## V_O with added S near the a-Al2O3/a-InGaZnO4 interface, 6.4 angstroms inside the InGaZnO4 (amorphous) from interface 1
HISS results
remark: one site in one model; the defect moves or rebonds away from this site; a lower structure may be missing; its depth differs with its charge; not checked against measurements
passivation reaction energy (negative if exothermic) exchanging atoms with orthorhombic S8 (Fermi level at mid-gap of amorphous InGaZnO4): 1.06 eV
H2S passivation energy with H2 as by-product, negative when exothermic, Fermi level mid-gap in amorphous InGaZnO4: 1.56 eV

## normal Si-Si bond with added sulfur near the Si(001)/SiO2 interface in model 2, d_int = 1.9 Å (in Si, from interface #1)
DFT-HSE06 results
remark: one site in one model; the passivant doesn't stay bonded at the defect; the defect moves or rebonds away from this site; not checked against measurements
passivation reaction energy (negative if exothermic) exchanging atoms with orthorhombic S8 (Fermi level at mid-gap of Si): -0.39 eV
passivation reaction energy (negative if exothermic) from H2S, releasing H2 (Fermi level at mid-gap of Si): 0.04 eV

## oxygen vacancy complexed with sulfur in the vicinity of the interface of amorphous Al2O3 with bixbyite-type In2O3(001), 0.1 angstroms inside the Al2O3 (amorphous) from interface 1
DFT-r2SCAN results
remark: one site in one model; a nearby site is lower; a lower state of another sort isn't counted; a lower structure may be missing; not checked against measurements
passivation reaction energy (negative if exothermic) exchanging atoms with orthorhombic S8 (Fermi level at mid-gap of bixbyite In2O3): 1.81 eV
passivation reaction energy (negative if exothermic) from H2S, releasing H2 (Fermi level at mid-gap of bixbyite In2O3): 2.09 eV

## an N vacancy with added S near the interface of Si3N4 on Si(001), 0.1 Å into the Si from interface 1
HISS results
remark: one site in one model; not checked against measurements
passivation reaction energy (negative if exothermic) exchanging atoms with orthorhombic S8 (Fermi level at mid-gap of Si): -3.55 eV
passivation reaction energy (negative if exothermic) from H2S, releasing H2 (Fermi level at mid-gap of Si): -3.05 eV

## S-decorated O vacancy near the interface of amorphous SiO2 on amorphous InGaZnO4 (interface model 2), 0.4 angstroms inside the SiO2 (amorphous) from interface 1
DFT-r2SCAN results
remark: one site in one model; includes a wider rearrangement of the stack; not checked against measurements
passivation reaction energy (negative if exothermic) exchanging atoms with orthorhombic S8 (Fermi level at mid-gap of amorphous InGaZnO4): -1.51 eV
H2S passivation energy with H2 as by-product, negative when exothermic, Fermi level mid-gap in amorphous InGaZnO4: -1.22 eV